Simulation summary

Q: What does rev-vdW-DF2 give for CH₃CH₂CH* → CH₃CH₂C* + H* over the clean Al-terminated D023-ZrAl₃(110) surface?
A: The dTS(C-H), breaking bond is 1.72 Å, the magnitude of the imaginary frequency at the transition state in the rigid-slab approximation is 913 cm-1, the transition-state net Bader charge of the adsorbate is -2.04 e and the ZPE difference between transition state and initial state is -0.16 eV.